GeSiO4 (P2_1/c, monoclinic) by GGA-PBEsol => theoretical band gap Eg 3.0 eV
ZnFe2Au (P4/mmm, tetragonal) by HSE (remark: without LO-TO splitting) => highest-frequency Γ mode without LO–TO splitting 235 cm⁻¹
ZnCoBa2N (P4/mmm, tetragonal) by LDA => mean atomic volume 22 Å^3/atom
TlAuScLi (F-43m, cubic) by SCAN0 => theoretical band gap Eg 1.1 eV
GaCuNiLa (R3m, rhombohedral), +1.5% uniaxial strain parallel to [1-100] by r²SCAN => c 14.65 angstrom, calculated density 7.229 g/cc, nearest-neighbor distance averaged over all atoms 2.547 angstrom, shortest Ga–neighbor distance in the first coordination shell 2.444 angstrom, maximum distance from Ga to its first-shell neighbors 2.553 angstrom, average Poisson strain -0.496 %
Zr2S2SeTe (P3m1, trigonal), under biaxial strain of +1.5% in the (0001) plane by LDA => lowest optical phonon frequency at Γ (imaginary shown as negative) 30.00 cm⁻¹
AlCuTe2 (R3m, rhombohedral), +4.5% uniaxial strain parallel to [1-100] by LDA (VWN) => average DOS within approximately ±0.2 eV of the Fermi level 0.122 states/eV per atom
Ir3Ru (I4/mmm, tetragonal) by HSE12 => average DOS within approximately ±0.2 eV of the Fermi level 0.639 states/eV per atom, average Fermi velocity 8.044 10⁵ m/s